Crystal & Space group & Method & Result \\
\hline
AuLa2As & Cmcm & r2SCAN+rVV10 & mean Bader charge (La) 1.57 e; mean Bader charge (Au) -1.40 e; mean Bader charge (As) -1.73 e \\
Ce2EuS2F4 & I4/mmm & r²SCAN & mean Bader charge (Ce) 2.02 e; mean Bader charge (Eu) 1.83 e; mean Bader charge (S) -1.26 e; mean Bader charge (F) -0.84 e \\
C13H12N4O2 & P21/m & r2SCAN+rVV10 & mean Bader charge (C) 0.41 e; mean Bader charge (H) 0.11 e; mean Bader charge (O) -1.19 e; mean Bader charge (N) -1.05 e \\
Ga5Bi3O12 & Ia-3d & r²SCAN & mean Bader charge (Bi) 2.00 e; mean Bader charge (Ga) 1.95 e; mean Bader charge (O) -1.31 e \\
Y14ScMg & Amm2 & r²SCAN & mean Bader charge (Y) 0.11 e; mean Bader charge (Sc) -0.27 e; mean Bader charge (Mg) -1.10 e \\
CaZrO3 & R3c & r²SCAN & mean Bader charge (Ca) 1.59 e; mean Bader charge (Zr) 2.65 e; mean Bader charge (O) -1.41 e \\
UInCaCl6 & P-31c & r2SCAN+U & mean Bader charge (Ca) 1.60 e; mean Bader charge (In) 0.85 e; mean Bader charge (U) 2.14 e; mean Bader charge (Cl) -0.76 e \\
Na2S2O7 & P-1 & r²SCAN & mean Bader charge (Na) 0.91 e; mean Bader charge (S) 3.99 e; mean Bader charge (O) -1.40 e \\
NiIr3Sb12 & R-3 & r2SCAN+rVV10 & mean Bader charge (Ni) -0.23 e; mean Bader charge (Ir) -0.88 e; mean Bader charge (Sb) 0.24 e \\
CaCu5-type Ni5Y & - & r²SCAN & mean Bader charge (Y) 1.74 e; mean Bader charge (Ni) -0.35 e \\
Sc6PdGa5 & Cmmm & r²SCAN & mean Bader charge (Sc) 1.44 e; mean Bader charge (Pd) -1.65 e; mean Bader charge (Ga) -1.40 e \\
Ga16Ir3Y4 & P4/mmm & r²SCAN & mean Bader charge (Y) 1.58 e; mean Bader charge (Ir) -1.43 e; mean Bader charge (Ga) -0.13 e \\